Calculated properties

## KInW2O8 (space group P-3m1)
DD-r2SCANH with spin-orbit coupling results
excess of the least direct gap over the band gap by DD-r2SCANH: 0.05 eV

## chalcopyrite ZnSiP2 (space group I-42d)
r2SCAN meta-GGA results
lattice thermal conductivity along a at 300 K by the Boltzmann equation in r2SCAN: 27.62 W/(m K)
lattice thermal conductivity along b at 300 K by the Boltzmann equation in r2SCAN: 27.62 W/(m K)
lattice thermal conductivity along c at 300 K by the Boltzmann equation in r2SCAN: 27.85 W/(m K)
free path beyond which half of the heat is carried at 300 K by the Boltzmann equation in r2SCAN: 515.4 nm
mean lattice thermal conductivity with one isotope of each element at 300 K by the Boltzmann equation in r2SCAN: 28.67 W/(m K)
share of the heat-carrying phonons' scattering that is by four-phonon collisions at 300 K by the Boltzmann equation in r2SCAN: 6.0 %

## CsZnPO4 (space group Pna2_1)
r2SCAN meta-GGA results
energy of formation: -2.3 eV per atom

## TiW3 (space group Fm-3m)
r2SCAN meta-GGA results
volume: 16 Å³ per atom

## Ti5Sn3 (space group P6_3/mcm)
r2SCAN meta-GGA results
root-mean-square Fermi velocity: 2.20 10⁵ m/s
plasma frequency along a: 1.77 eV
plasma frequency along b: 1.77 eV
plasma frequency along c: 2.58 eV

## CdAlSbS (space group Pmn2_1)
G0W0 with the Wannier-Mott model (from r2SCAN) results
remark: with the binding by the Wannier-Mott model
calculated optical gap by G0W0 and the Bethe-Salpeter equation: 1.60 eV
energy of the lowest direct exciton by G0W0 and the Bethe-Salpeter equation: 1.63 eV

## chalcopyrite CuBSe2 (space group I-42d)
Boltzmann equation in r2SCAN results
share of the lattice thermal conductivity that is tunnelling between modes at 300 K by the Boltzmann equation in r2SCAN: 2.64 %
ratio of the best direction's lattice thermal conductivity to the worst's at 300 K by the Boltzmann equation in r2SCAN: 1.15
lattice thermal conductivity in r2SCAN at 300 K in the worst direction: 6.90 W/(m K)
mean width of the phonons, as a share of their frequency, at 300 K by the Boltzmann equation in r2SCAN: 1.38 %
mean lattice thermal conductivity at 300 K by the Boltzmann equation in r2SCAN: 7.26 W/(m K)

## γ-Sb2O3
r2SCAN meta-GGA results
calculated Kane energy of the transition across the least direct gap: 0.11 eV

## Cd2SeS (space group P3m1)
r2SCAN's bands fitted to HSE06's (with spin-orbit coupling) results
band gap of the bands used, in HSE06 with spin-orbit coupling: 1.62 eV

## LaCd2 (space group P6/mmm)
r2SCAN meta-GGA results
calculated band gap: 0.0 eV

## PbGeTe2 (space group Pm)
r2SCAN+rVV10 results
lattice thermal conductivity along a at 300 K by the Boltzmann equation in r2SCAN: 1.60 W/(m K)
lattice thermal conductivity along b at 300 K by the Boltzmann equation in r2SCAN: 2.25 W/(m K)
lattice thermal conductivity along c at 300 K by the Boltzmann equation in r2SCAN: 1.38 W/(m K)
free path beyond which half of the heat is carried at 300 K by the Boltzmann equation in r2SCAN: 10.8 nm
mean lattice thermal conductivity with one isotope of each element at 300 K by the Boltzmann equation in r2SCAN: 1.76 W/(m K)
share of the heat-carrying phonons' scattering that is by four-phonon collisions at 300 K by the Boltzmann equation in r2SCAN: 12.9 %

## TaMo2B2 (space group P4/mbm)
r2SCAN meta-GGA results
density: 11.13 g/cm³
energy above competing phases: 95 meV/atom
cohesive energy: 6.79 eV/atom
states at Fermi level: 0.48 per eV per atom

## ScSb3Te6 (space group R-3m)
optB86b-vdW results
density: 6.09 g/cm³
energy above competing phases: 14 meV/atom

## Rb2Sn2O3 (space group R-3m)
phonons at Γ and the response to a field (r2SCAN) results
static permittivity, as AMSET was given it: 9.0
polar phonon's effective energy: 34 meV

## Fe2Co3Ga (space group P-3m1)
r2SCAN meta-GGA results
largest atomic moment: 3.04 μB
magnetisation: 1.71 T
size of the spin polarisation at Fermi level: 68 %
lead of parallel spins over the best other order: 107 meV per magnetic atom

## Si2S3 (space group Pnma)
r2SCAN+rVV10 results
shear modulus: 19 GPa
Young's modulus: 46 GPa